| Crystal | Symmetry | Case | Functional | Remark | Defect formation energy E^f for a mid-gap Fermi level [eV] |
|---|---|---|---|---|---|
| AgPSr | P6_3/mmc | La_Sr center, in the growth that favours it most | r2SCAN with HSE06 band edges | - | 1.00 |
| Cd2S3Zn | Imm2 | V_S center, site 2b at 0 0.5 0.72, in the growth that favours it most | r2SCAN with HSE06 band edges | further charges may be stable | 1.20 |
| Na2B12I12 | P-1 | I vacancy, site 2i at 0.33 0.49 0.24, in equilibrium with the phases into which the crystal would decompose | r2SCAN+rVV10 with HSE06 band edges | - | 1.80 |
| InO3Si | P-31m | N_O center, in the growth that favours it most | r2SCAN with HSE06 band edges | - | 2.58 |
| CuPt-ordered Ga2AsP | R3m | As on Ga's site, site 3a at 0 0 0, in the growth that favours it most | r2SCAN with HSE06 band edges | - | 1.86 |
| Ag2F8Zn3 | C2/m | V_Zn center, site 2a at 0 0 0, in the growth that favours it most | r2SCAN with HSE06 band edges | further charges may be stable | -0.55 |
| Ba5SnTe6 | C2/m | Te_i center, in the growth that favours it most | r2SCAN+rVV10 with HSE06 band edges | further charges may be stable | 1.39 |
| β-gallium sesquiselenide | - | Se_Ga center, site 4a at 0.03 0.25 0.5, in the growth that favours it most | r2SCAN with HSE06 band edges | - | 1.02 |